First-principles data

We ran r²SCAN+rVV10//rev-vdW-DF2 on the reaction of adsorbed MoOF4 with adsorbed BH2 to form adsorbed MoOF3 and BH2F on Mo(110) (remark: this method puts whole depositions too far uphill) and found that its ΔE_rxn (species adsorbed separately) is -0.16 eV.